LDA run on tricopper silicide (P6₃/mmc), (0001) face, thickness t = 4.1 Å (remark: doubtful) finished: density of states within about 0.2 eV of the Fermi level = 0.413 states/eV per atom
SCAN run on Cd₃LaMg₂ (Amm2) (remark: doubtful: it includes the strain energy of another functional's geometry) finished: formation energy = -0.22 eV per atom
r2SCAN run on NaBTiO4 (I-4), Zn substituting for B, 1 in 5 finished: net spin moment of the cell = 1 μB, largest spin moment on one atom = 0.070 μB
vdW-DF-C09 run on Cs₂IrO₆Pd (P-3m1), Hᵢ× defect, periodic cell with 30 atoms (remark: not the ground state) finished: net spin moment of the cell = 7.998 μB, largest spin moment on one atom = 1.260 μB
Stillinger-Weber (force field) run on HgSSeZn (R3m) finished: volume = 23.8 Å³ per atom
SG4 run on AlGa₃Pt₂Si₂Sr₂ (C2) finished: density of states within about 0.4 eV of the Fermi level = 0.390 states/eV per atom, energy of mixing from SrPtAl2Si and SrPtGa2Si in the I4mm structure = 3.232 meV/atom
PBEsol run on ThCr2Si2-type As₂BaRu₂, (101) face, thickness t = 11.8 Å finished: surface energy = 1.43 J/m²
MACE-MPA-0 (machine-learned potential) run on Mn4Co8Zn3In (Pm-3m) finished: shear modulus (Hill average) = 68.66 GPa, Young's modulus (Hill average) = 179.2 GPa, highest zone-centre vibration of the computed cell = 272.4 cm⁻¹, energy of mixing from MnCo2Zn and MnCo2In in the Fm-3m structure = 11.61 meV/atom, Poisson's ratio (Hill average) = 0.305
PBEsol run on PuRu₂Si₂ (I4/mmm), Ge_{Si} defect, 1 in every 10 substituted finished: density of states within about 0.4 eV of the Fermi level = 1.755 states/eV per atom, spin polarisation near the Fermi level = 69.38 %, net spin moment of the cell = 25.44 μB, largest spin moment on one atom = 4.843 μB
HSE06 run on AlAs₃In₄P₂ (Cm) finished: shortest distance between two atoms = 2.373 Å
PBEsol run on AlC₃Zr₄ (P6₃/mmc), V_{C}× defect (site 2 of 2), periodic cell with 48 atoms finished: density of states within about 0.4 eV of the Fermi level = 0.334 states/eV per atom
vdW-DF-cx run on S₅Se₅Ta₂W₃ (Cm), P_{Se} defect (site 1 of 5), 1 in every 15 substituted (remark: doubtful: it includes the strain energy of another functional's geometry) finished: substitution energy = 1.19 eV
HSEsol run on palladium (R-3m) finished: calculated band gap = 0.00 eV; vs expt.: Pd (phase not stated): band gap = 0 eV (a metal, no gap)
vdW-DF-cx run on Ag₆Pt₅, film, in (100) orientation,, thickness ≈ 9 Å, indexed as {211} in the underlying cubic cell, Ni substituted for the outermost Pt finished: magnetic moment = 0.11 μB per atom
HSE06 run on thallium(I) hexafluoroarsenate (R-3), (11-20) face, thickness t = 7.6 Å finished: calculated band gap = 6.77 eV
r2SCAN run on silver iron oxide (C2/c), (001) face, thickness t = 9.9 Å finished: density of states within about 0.2 eV of the Fermi level = 0.415 states/eV per atom, spin polarisation near the Fermi level = -11.20 %, largest spin moment on one atom = 3.973 μB
TPSSh run on LaHBr2 (P63/mmc), neutral H vacancy, 32-atom cell finished: calculated widest gap near the Fermi level = 2.856 eV, calculated gap between filled and empty levels = 1.300 eV, net spin moment of the cell = 1 μB, largest spin moment on one atom = 0.123 μB
r²SCAN+SOC run on PdPt₁₄Ru (P4/mmm) finished: density of states within about 0.4 eV of the Fermi level = 1.342 states/eV per atom
rVV10 run on ZrSn2S6 (P-31m) (remark: doubtful: the gap is so narrow that the bands may be inverted) finished: hole mass (harmonic mean over directions) = 0.461 m_e
HSE06 run on wurtzite-stannite Cu₂MgS₄Si, Cr_{Cu} defect, 1 in every 8 substituted finished: substitution energy = 0.16 eV
CHGNet 0.3.0 (machine-learned potential) run on HgCd2 (I4/mmm), (001) surface, 8.7 Å film finished: surface energy = 0.16 J/m²
r²SCAN+D4 run on Ba₂IP (R-3m), V_{Ba}× defect, periodic cell with 28 atoms finished: calculated widest gap near the Fermi level = 1.212 eV, calculated gap between filled and empty levels = 0.399 eV
r²SCAN+D4 run on AuCaIn (Pnma), (100) face, thickness t = 3.6 Å (remark: doubtful) finished: density of states within about 0.2 eV of the Fermi level = 0.541 states/eV per atom
PBEsol+DMFT run on Co₂In₄Sc₃ (P-6), V_{Co}× defect (9-fold site), periodic cell with 27 atoms finished: largest lasting moment of a d shell in the paramagnet = 0.589 μB, largest instantaneous moment of a d shell = 1.477 μB